Computed values

TiN(100)-supported Mo_4 cluster (bare support), lowest-energy geometry found, no chemical reaction with the support / r2SCAN+rVV10 (remark: this method missed its lab check) / average adatom–adatom binding energy per atom of the cluster, isolated-adatom reference (positive = attractive) 1.96 eV / E_(N−1) + E1 − EN (adsorbed clusters and isolated adatom) 3.46 eV / energy per atom relative to the bulk metal 2.03 eV / Eb = (E_slab + n E_atom − E_cluster/slab)/n 3.95 eV / energy required to break up into separate 2- and 2-atom clusters on the surface 3.25 eV
coincidence interface of Mo(110) with Ti-terminated TiN(111), 14:13 supercell match, relative rotation 0.8°, with the strain (0.2% and -2.7%) applied to TiN / r2SCAN+rVV10 (remark: the same calculation in r2SCAN missed its lab check; an idealized interface) / adhesion work 5.68 J/m2
gaseous ZrCl3(OMe)⁺, doublet, cation of: trichloro(methoxo)zirconium / ωB97X-D3(BJ) / Zr partial atomic charge (Hirshfeld) 0.80 e / per-atom Cl Hirshfeld charge -0.07 e / methoxy group Hirshfeld charge q(OMe) 0.41 e / spin population (Hirshfeld) of the zirconium atom 0.01 / Hirshfeld spin population ρ_spin of each Cl 0.02 / Hirshfeld spin population on the methoxy ligand 0.96
reaction [Fe(H2O)6]³⁺ + Cl⁻ ⇌ [FeCl(H2O)5]²⁺ + H2O in aqueous solution / ωB97M-V/C-PCM//B3LYP-D4 with no outer waters (remark: the same calculation in ωB97M-V/SMD missed its lab check) / base-10 logarithm of the binding constant K at 25 °C 16.6
amorphous Ga-Zn oxide (Ga:Zn = 1:2), O atom (bonded to 4 Zn; to 3 Zn without the defect; 3.29 Å from the defect) at an O vacancy holding one H (charge -1; as H on metal; the missing O was bonded to 4 Zn; nearest metals Zn at 1.6 Å, Zn at 1.8 Å, Zn at 1.9 Å, Zn at 2.1 Å and Zn at 2.9 Å) / LAK on r2SCAN geometries (remark: such values missed their lab check; a learned potential made the glass; it may ionize in a larger cell; metals trap two of the electrons, and in HSE06 such forms are almost never as stable as charge +1) / ¹⁷O NMR quadrupolar coupling parameter C_Q -2.53 MHz
dissociation of adsorbed MoN(PF3)2 into adsorbed Mo(PF3)2 and N on Mo/N-terminated β-Mo2N(001) / r2SCAN+rVV10//rev-vdW-DF2 (remark: this method puts whole depositions too far uphill) / reaction energy E_rxn, non-interacting separate adsorbates -0.36 eV
3C-SiC, Na_Si, neutral defect with 3 unpaired electrons / HSE06 (partly with r2SCAN force constants) + T-matrix (remark: not checked against measurements; leaves out scattering by the defect's spin or reorientation; the change in the bonds probably reaches beyond the atoms calculated; from a small supercell, whose images affect the defect strongly) / phonon frequency at the scattering resonance 5.2 THz
non-crystalline In–Ga–Zn oxide with [In]:[Ga]:[Zn] = 4:2:3, O atom (neighbours In at 2.08 Å (which has 5 O), In at 2.09 Å (5 O), In at 2.11 Å (4 O); 2.45 Å from the defect) at interstitial H (charge -1; as H on metal; nearest metals In at 1.8 Å, In at 2.2 Å, Zn at 2.4 Å, In at 2.5 Å and In at 3.1 Å) / r2SCAN ΔSCF (remark: not checked against measurements; a learned potential made the glass; usually not the lowest form at this charge; without the cell's charged background, about 0.2 eV higher per unit of positive charge) / ΔEB(O 1s) with respect to the pristine-film O average -0.59 eV
tetragonal (P42/nmc) ZrO2 doped with 6.25 at.% Ge (cation basis), epitaxially strained to the (111) plane of the polar phase at +2% biaxial strain, in its own lowest-energy orientation, single Zr30Ge2O64 SQS / r2SCAN+rVV10 (remark: the tetragonal cell is distorted, and is tetragonal only on average) / average Bader charge per Ge atom 2.48 e / average Bader charge per Zr atom 2.69 e / average Bader charge per O atom -1.34 e
LaF3(0001), reaction La* + F* + H(Me2amd)(g) → La(Me2amd)* + HF(g) (Me2amd = N,N'-dimethylacetamidinate) at a top La atom (originally bonded to 9 F), 1.33 nm² cell / ωB97M-V//r2SCAN+rVV10 (remark: not checked against measurements) / ligand-uptake reaction energy 0.85 eV
Th at the coincidence interface of Ir(111) with Ti(0001), one solute atom per 1.02 nm², matched at 16:13 surface cells, rotated by 13.9°, Ti strained by 2.7% and 2.7% / DFT-r2SCAN (remark: not checked against measurements; an idealized interface, with no sites tried inside the Ti; the interface's composition is only metastable; a lower structure may exist; the conductor would break within itself first) / solute energy on the Ti cleavage surface minus that on a substitutional site in bulk Ir (negative means segregation) -0.38 eV
gas-phase reaction Ti(NEtMe)4 + H2 → TiH(NEtMe)3 + HNEtMe / transition-state theory on PBE0-D3(BJ) (remark: not checked against measurements) / log10(k_obs/s⁻¹) under pseudo-first-order conditions, 100 Pa co-reactant, 200 °C -9.1 / log10(k_obs/s⁻¹) under pseudo-first-order conditions, 100 Pa co-reactant, 300 °C -7.0 / log10(k_obs/s⁻¹) under pseudo-first-order conditions, 100 Pa co-reactant, 400 °C -5.5
gas-phase reaction Al(CH2CHCH2)(N(CH3)2)2 → Al(CH2CHCH)(N(CH3)2) + HN(CH3)2 / optB88-vdW//PBE0-D3(BJ) (remark: not checked against measurements) / enthalpy of reaction at 298 K 168.5 kJ/mol
loss of one H atom from adsorbed SiH2CH3 to the surface, forming SiHCH3* and H*, on Si-terminated Mo5Si3(110) / optB88-vdW//rev-vdW-DF2 (remark: not checked against measurements) / reaction energy E_rxn, non-interacting separate adsorbates 0.02 eV
Si, Ni_i, neutral charge state / PBEsol (partly with r2SCAN force constants) + T-matrix and Boltzmann transport (remark: the same calculation in r2SCAN missed its lab check; rough, as an atom is too loosely held to be harmonic) / lattice contribution to the thermal conductivity at room temperature with 1 × 10¹⁷ defects per cm³ 131 W/(m K) / phonon heat conductivity for 1 × 10¹⁸ defects per cubic centimetre at room temperature 127 W/(m K) / phonon contribution to the thermal conductivity at room temperature with 1 × 10¹⁹ defects per cm³ 108 W/(m K) / phonon thermal conductivity at room temperature and a defect density of 1 × 10²⁰ cm⁻³ 63.1 W/(m K) / lattice thermal conductivity (LTC) with 1 × 10^21 defects/cm^3 at room temperature 25.7 W/(m K)
amorphous Ga2O3, Ga atom (bonded to 5 O at 1.88 to 2.02 Å), defect-free, quenched sample 4 / LAK on r2SCAN geometries (remark: such values missed their lab check; a learned potential made the glass) / ⁷¹Ga quadrupolar coupling constant C_Q -11.2 MHz